{"formula": "atomic O adsorbed on bare wurtzite ZnO(10-10)", "case": "0.75 adsorbates per nm²", "xc": "r²SCAN+rVV10", "remark": "a bond of the surface opens", "shortest bond from adsorbate O to surface Zn [angstrom]": 1.86, "shortest bond from adsorbed O to substrate O [angstrom]": 1.50}